With r²SCAN, we obtain for Ba<sub>4</sub>CoFe<sub>3</sub>O<sub>11</sub> [P4/mmm, #123] a net magnetic moment μ of 0.85 Bohr magnetons per atom.
Calculations on Tm2TeS2 [P-3m1] with r²SCAN yield a density of 6.90 g cm⁻³ and an energy relative to competing phases of 49 meV atom⁻¹.
With r2SCAN+rVV10, we obtain for AgRuF<sub>4</sub> [P2<sub>1</sub>/c, #14] a computed bandgap of 0.70 eV.
With r2SCAN+rVV10, we obtain for orthorhombic KMnO2 (potassium manganese oxide) [#31] an average volume per atom of 13.1 A^3/atom.
With r²SCAN, we obtain for YGa<sub>2</sub> [I4<sub>1</sub>/amd, #141] a rigidity modulus of 56 GPa and an elastic modulus (E) of 138 GPa.
Calculations on BAsO<sub>3</sub> [Pbcm, #57] with r2SCAN+rVV10 yield a density of 3.61 g cm⁻³, an energy relative to competing phases of 61 meV atom⁻¹ and a cohesive energy E<sub>c</sub> of 5.46 eV atom⁻¹.
With r2SCAN+D4, we obtain for LiOH·2H<sub>2</sub>O [P4mm, #99] an average volume per atom of 8.3 A^3/atom.
With HSE, we obtain for Mn2TiRuO6 [R3] a net magnetic moment μ of 0.80 Bohr magnetons per atom.